Simulation summary

Q: What does r²SCAN+rVV10 give for the band of the C-C stretch of CH bonded to two C and Hf (the lower in wavenumber of 2 such; one mode per cell) at the reacting site after the step O-H* + O-Hf(C5H5)(NMe2)2* → (O)2Hf(C5H5)(NMe2)* + HNMe2 (earlier: HfCp(NMe2)3 binds at O-H and loses NMe2 as HNMe2) on amorphous SiO2 surface carrying 4.1 × 10¹⁴ OH/cm² (1.5 nm² cell) (remark: not checked against measurements; one small patch, and a learned potential made the glass; the product may have lower forms)?
A: The IR band intensity per simulation cell (electric field along the surface normal) is 1.4 km/mol.

Q: What does GGA-PBEsol give for the band of the Ge-Si stretch of SiH3 bonded to Ge (one mode per cell) at the reacting site after the step Si2H6(g) → SiH3* + SiH3* (at neighbouring atoms of two dimers in one row (bare Si and bare Ge)) on otherwise H-covered Si(001)-2×1 (2.4 nm² cell) (remark: not checked against measurements; the product may have lower forms; less sure, as it couples to atoms that were held; rough, from few k-points)?
A: The sum of the two in-plane components of the infrared intensity per cell is 0.5 km/mol.